Simulation summary

- Ca2 Co1 O4 in Immm: r2SCAN+U net magnetic moment 0.00 μB/atom
- Cr2 Pd6 Pt1 in Fmmm: r2SCAN net magnetic moment 0.00 μB/atom
- Am1 Fr1 O8 W2 in P-1: r2SCAN+U net magnetic moment 0.50 μB/atom
- Ru3 V5 in Cmmm: r2SCAN net magnetic moment 0.05 μB/atom
- Ba2 Mn1 S4 in I4/mmm: r2SCAN+rVV10 net magnetic moment 0.45 μB/atom
- CrNi6Ir in I4/mmm: r2SCAN net magnetic moment 0.15 μB/atom
- Cu1 Pu2 Rb1 S4 in Cmcm: r2SCAN net magnetic moment 0.00 μB/atom
- Pd1 Si1 Ti4 in P4/mcc: r2SCAN net magnetic moment 0.00 μB/atom
- Fe2 O5 Sr3 in Cmmm: r2SCAN+U net magnetic moment 0.00 μB/atom
- Cu1 Ga2 Mn1 Pt4 in P4/mmm: r2SCAN net magnetic moment 0.00 μB/atom
- Ca1 La3 Sn2 in Ibam: r2SCAN net magnetic moment 0.49 μB/atom
- CsCr(NH3)6(ClO4)2Cl2 in R-3: r2SCAN+U+rVV10 net magnetic moment 0.08 μB/atom
- K2CuHgF6 in I4/m: r2SCAN net magnetic moment 0.10 μB/atom
- Al2 Au8 Ti1 in C2/m: r2SCAN net magnetic moment 0.00 μB/atom
- ordered Rb2PtAs0.5P0.5 in Amm2: r2SCAN+rVV10 net magnetic moment 0.00 μB/atom
- Ca2 O11 P3 V1 in P21/c: r2SCAN+U net magnetic moment 0.12 μB/atom